cubic Hf3SnO8 (space group P-43m, no. 215) was studied in r2SCAN-L, where its cell volume per atom equals 11.0 Å3/atom.
rhombohedral Cu3S2 (space group R32, no. 155) was studied in r²SCAN, where its cell volume per atom equals 15.1 Å3/atom.
Within r2SCAN+D3(BJ)+SOC, rhombohedral Hf3SSe5 (space group R3, no. 146) is found to have a hole conductivity effective mass (directional harmonic mean) of 0.326 m_0.
Within LDA, trigonal ordered TiS0.5SeTe0.5 (space group P3m1, no. 156) (on the lattice of Hf2SSe2Te) is found to have a calculated band gap Eg of 0.00 eV.
Within optB88-vdW, rhombohedral ordered AlP0.6Sb0.4 (space group R3m, no. 160) is found to have a calculated minimum vertical band gap of 0.614 eV.
MgCd2SnO4 (space group R3m) (on the lattice of MgCd2ZnO4) was studied in HSE, where its near-Fermi-level density of states (DOS, window half-width ≈ 0.2 eV) equals 0.111 states/eV per atom.
Within WC, rhombohedral BaCuGe2 (space group R-3m, no. 166) (on the lattice of BaPdGe2) (remark: doubtful: the average over energy may be far from the value at the Fermi level itself, and can even change the other way) is found to have a near-Fermi-level density of states (DOS, window half-width ≈ 0.2 eV) of 0.486 states/eV per atom.
rhombohedral Pb2AsI (space group R3m, no. 160) (on the lattice of Ca2AsI) was studied in GGA-PBEsol, where its calculated band gap Eg equals 0.00 eV.